Ti3O5 [C2/m]; r²SCAN+U; formation energy -3.19 eV/atom; vs experiment: formation enthalpy -584 kcal/mol (298 K)
UB6O12 [R-3]; r²SCAN+rVV10; formation energy -2.65 eV/atom
Sr3Ga2O6 [I4/mmm]; r²SCAN+rVV10; formation energy -2.72 eV/atom
MnFe4Ga [P-1]; r2SCAN meta-GGA; formation energy -0.05 eV/atom